DFT results

According to RPBE ΔSCF on r²SCAN+rVV10 geometries, an F atom (bonded to 3 Cu of the surface; one of 2 alike) of reacted NF3 (split into FN (on Cu) and 2 × F (on Cu)) on bare Cu(111) slab (coverage 1.14 per nm²) (remark: its lab check passed, but had no case like this; other products may be lower) has a F 1s binding energy (referenced to the Fermi level, calibrated to one measured line) of 683.01 eV.
According to PBEsol, HfCo3B2 [P6/mmm] (r2SCAN structure) (remark: the lattice has imaginary phonons at 295 K in one or more functionals) has a vF (Fermi-surface average) of 4.71 ×10⁵ m/s.
At the rev-vdW-DF2//r²SCAN+rVV10 level, the etch step (*O)3Si(SH) + H2O(g) → (*O)3Si(OH) + H2S(g) (H2O replacing SH) on SiO2(101) surface in the α-cristobalite phase with a silanol number of 4.9 OH/nm² (single silanols) (1.63 nm² cell) (remark: r2SCAN+rVV10 missed its lab check on barriers; a higher saddle may lie on the way) shows a reaction barrier measured from the adsorbed initial state of 1.31 eV, a transition-state energy minus the sum of the isolated reactant energies of 0.61 eV and a reverse barrier from the adsorbed products of 1.38 eV.
At the PBE0-D3(BJ) level, the gas-phase reaction TaCl4(NEt2) → TaHCl4 + EtN=CHMe (remark: not checked against measurements) shows a heat of reaction at 298 K (ΔH, negative if exothermic) of 200.0 kJ/mol and an entropy of reaction at 298 K and 1 bar of 191 J/(mol K).
According to scalar-relativistic r²SCAN, an isolated pair of neutral As and Au atoms (lowest electronic state found, head-on collision, by centre-of-mass energy) (remark: not checked against measurements) has an internuclear separation at closest approach for E = 1000 eV of 0.684 angstrom and an internuclear separation at closest approach for E = 3000 eV of 0.505 angstrom.
At the harmonic transition-state theory on RPBE//rev-vdW-DF2 level, the decomposition of surface-bound CH3CH2CHC to surface-bound CH3CHCHC and hydrogen adatom on Rh(211) shows a base-10 logarithm of the forward reaction rate constant in s⁻¹ at 200 °C of 10.7, a base-10 logarithm of the forward reaction rate constant in s⁻¹ at 300 °C of 11.0, a base-10 logarithm of the forward reaction rate constant in s⁻¹ at 400 °C of 11.2 and a log10 of the reverse reaction rate per site in s⁻¹ at unit coverages and 300 °C of 7.3.
According to rev-vdW-DF2, the reaction TiNI3* → TiI3* + N* on N/Ti-terminated TiN(100) (remark: this method missed its lab check) has an activation energy (Ea) relative to the adsorbed reactant state of 2.98 eV.
At the HSE06 level, monoclinic ZrO2 (P21/c) with compensating vacancies on 3.12% of the O sites and 12.5 cat.% La successively filling adjacent cation planes perpendicular to the b axis of the polar phase (stress-free, Zr28La4O62 cell) (remark: not checked against measurements) shows a shortest pseudocubic lattice parameter of 5.226 angstrom, a length of the middle pseudocubic axis of 5.227 angstrom and a longest edge of the pseudocubic cell of 5.361 angstrom.